With r2SCAN, we obtain for Ge₂IrPtSi₂ (#166) (same cell size and shape as IrNiGe₂Si₂) an average nearest-neighbor distance of 2.451 Å and an average of the 8 shortest interatomic distances from the Pt site of 2.463 Å.
Calculations on Cd₃Mg₄Se₅Te₂ (#160) with HSE06 (remark: doubtful: it includes the strain energy of another functional's geometry) yield an enthalpy of formation of -0.93 eV atom⁻¹.
With PBEsol, we obtain for TlCu2BiCl6 (R-3) an enthalpy of formation of -0.78 eV atom⁻¹.
With sX-LDA, we obtain for MnNi₂RhSe₈ (#12) (remark: not the ground state) a largest local spin magnetic moment μ_spin of 4.353 μ_B.
With rSCAN, we obtain for Ga2Al3P5 (Cm) a calculated smallest valence-to-conduction band gap at the same k-point of 2.420 eV.
Calculations on cuprous chromite (#194) (biaxial ε_∥ = -0.75%, (0001) plane) with r2SCAN yield a net magnetic moment μ of 0.75 μ_B/atom.
Calculations on AsHfPd (#189) with PBEsol yield a calculated energy band gap of 0.00 eV.
Calculations on silver aluminate (#33) with r2SCAN yield a strong optical absorption onset E_onset at 10 μm⁻¹ of 4.141 eV, a reflectance (589 nm) of 11.39 %, a refractive index n (λ = 589 nm) of 2.012, a k at 589 nm of 0.103, a refractive index n (λ = 193 nm) of 2.086 and a k at 193 nm of 0.541.